Within r2SCAN, ordered Sn$_{0.3}$Ge$_{0.4}$Si$_{0.3}$ (No. 8) is found to have a shortest distance from Sn to its first shell of neighbours of 2.586 Å and a longest distance from Sn to its first shell of neighbours of 2.655 Å.